{"compound": "Ir3Rh", "space_group": "P4/mmm", "system": "Ni substituting for Ir (next to 12 Ir), 1 in 24", "method": "DFT (r2SCAN)", "substitution energy [eV]": 0.17}
{"compound": "Nb2ScMgN4", "space_group": "P2/m", "system": "O on the N site (next to 2 Mg, 3 Nb and 1 Sc), 1-in-16 replacement", "method": "DFT-PBEsol", "remark": "doubtful: the cells may differ in a second way, such as a distortion that only some of them made, so their differences needn't come from the stated change", "substitution energy [eV]": -2.39}